Simulation summary

## SnGe3 in R3m
DFT-PBEsol results
unit-cell parameter a: 4.174 angstrom
c-axis length: 20.49 angstrom
ρ: 5.423 g/cm³
average nearest-neighbor distance ⟨d_NN⟩: 2.511 angstrom
d_min(Sn–first shell): 2.594 angstrom
longest Sn bond length in the first coordination shell: 2.646 angstrom

## trigonal ZrMoN₂ in No. 164
DFT-PBEsol results
E_form: -1.05 eV/atom

## trigonal AlB₂P₂N in No. 156
MACE-MPA-0 (machine-learned potential) results
remark: doubtful: it relaxed to a cell whose proportions differ from the given one's by over 8%
elastic modulus C44: 53.14 GPa
ν_H: 0.364
longitudinal acoustic velocity (polycrystalline average): 8.248 km s⁻¹
transverse elastic wave velocity in the polycrystal: 3.818 km s⁻¹
Debye temperature Θ_D from the average sound velocity: 575.7 K

## trigonal ordered Mg₀.₅Zn₀.₅O in No. 156
DFT-PBEsol results
energy relative to the Cm phase: -1.40 meV per atom

## monoclinic IrCoNi₂Si₄ in No. 6, in the IrPdNi₂Si₄ lattice
DFT (r2SCAN) results
electronic DOS in a window of about ±0.2 eV centered on the Fermi energy: 0.309 states/eV per atom

## CsCrP2Se7 in C2, +1% uniaxial strain along [100]
DFT-PBE results
unit-cell parameter a: 9.321 angstrom
unit-cell parameter b: 10.27 angstrom
c-axis length: 7.422 angstrom
ρ: 3.779 g/cm³
average nearest-neighbor distance ⟨d_NN⟩: 2.397 angstrom
d_min(P–first shell): 2.210 angstrom

## tetragonal CsMn₂P₂ in No. 139, collinear AFM, moments changing sign from one (110) plane to the next
DFT-PBEsol results
net magnetization: 0.00 μ_B/atom

## tetragonal Ba₂TiNbO₆ in No. 123
DFT (LDA) results
remark: doubtful: it includes the strain energy of another functional's geometry
E_form: -3.39 eV/atom